DFT results

chalcopyrite BeGeAs2; r²SCAN; volume: 19.8 Å³/atom
AuAgTeSe3 [P2_1/m, monoclinic]; HSE06; computed least direct gap: 1.05 eV; computed band gap with spin-orbit coupling: 0.27 eV